Calculations on I-gold(I) bromide (biaxial ε$_{∥}$ = -1%, (110) plane) with HSE06@PBE yield a computed electronic band gap of 2.31 eV.

With SCAN, we obtain for a two-dimensional (2D) nanosheet of niobium diselenide (in-plane ε$_{xx}$ = ε$_{yy}$ = +3.6%) a computed electronic band gap of 0.00 eV.

Calculations on MgSnO3 (P4mm) with B3LYP yield a computed electronic band gap of 3.12 eV. When MgSnO3 (phase not stated) is measured, the optical gap is 3.38 eV (film, direct allowed, spray-deposited from 1:1 Mg:Sn solution, annealed at 500 C, Tauc plot).

With DFT-PBEsol, we obtain for MgCdCu4Si2Se8 (Pm) (+2% biaxial strain in the (001) plane, other dimensions held) a computed electronic band gap of 0.43 eV.

Calculations on fluorite CdF2 (Fm-3m) (-1% biaxial strain in the (111) plane) with PBE0@PBE yield a computed electronic band gap of 5.74 eV. Measurements on unstrained CdF2 (Fm-3m) find a band gap of 8.0 eV (approximate value).

Calculations on YMn2Sb2 (P-3m1, trigonal) (at 6 GPa) with DFT-PBE yield a computed electronic band gap of 0.00 eV.

With HSE06@PBE, we obtain for PbSnO$_{2}$ (P4/nmm) (ε$_{biax}$ = +1.6% in the (001) plane, all other strains zero) a computed electronic band gap of 1.56 eV.

With DFT-PBEsol, we obtain for a two-dimensional (2D) nanosheet of Hf$_{4}$TiSe$_{10}$ (remark: doubtful: the gap is so narrow that the bands may be crossed or inverted) a computed electronic band gap of 0.06 eV.

With hybrid DFT (HSE06), we obtain for In2PAs (R3m) a computed electronic band gap of 0.38 eV.

Calculations on NbWGeSi$_{3}$ (Amm2) (biaxial ε$_{∥}$ = +3.6%, (100) plane) with DFT-PBE yield a computed electronic band gap of 0.00 eV.

With MS2, we obtain for delafossite silver indium oxide (R$\bar{3}$m) a computed electronic band gap of 0.31 eV. In the lab, AgInO2 (R-3m) shows a band gap of 1.92 eV (α, delafossite).

With PBE0@PBE, we obtain for Y2HfSiO7 (Cm) (-0.5% uniaxial strain along [001]) a computed electronic band gap of 7.24 eV.